Simulation summary

r²SCAN run on Cu4ErPd (F-43m), Pd-site Ni (Ni_Pd), 1 of 4 replaced (remark: doubtful: it includes the strain energy of another functional's geometry) finished: substitution energy = -3.00 eV
PBEsol+SOC run on Mo2S3Te (Pmm2), Mo-site Fe (Fe_Mo) (site 4 of 4), 1 of 8 replaced (remark: doubtful) finished: net spin moment of the cell = 2.028 μB